{"formula": "amorphous InGaZnO4", "case": "O atom (bonded to 2 In, 1 Ga and 1 Zn; 2.89 Å from the defect) at an O vacancy holding one H (charge -1; as H on metal; the missing O was bonded to 2 Ga and 1 Zn; nearest metals Ga at 1.6 Å, Zn at 1.6 Å, Ga at 1.9 Å, Zn at 3.6 Å and Ga at 3.8 Å)", "xc": "DFT (r2SCAN)", "remark": "such values missed their lab check; a learned potential made the glass; metals trap two of the electrons, and in HSE06 such forms are almost never as stable as charge +1; includes a lasting rearrangement of the glass", "quadrupole coupling C_Q of ¹⁷O [MHz]": 3.09, "field-gradient asymmetry η": 0.83}